Computed values

| Crystal | Case | Functional | Remark | ⁷¹Ga quadrupolar coupling constant C_Q [MHz] |
|---|---|---|---|---|
| amorphous gallium-zinc oxide (5:1 Ga:Zn) | Ga atom (bonded to 6 O; to 5 O without the defect; 2.80 Å from the defect) at interstitial H (charge -1; as a hydroxyl; nearest metals Zn at 2.5 Å, Ga at 2.5 Å, Ga at 2.6 Å, Ga at 2.6 Å and Ga at 2.8 Å) | HSE06 on r2SCAN geometries | such values missed their lab check; a learned potential made the glass; metals trap two of the electrons | 12.2 |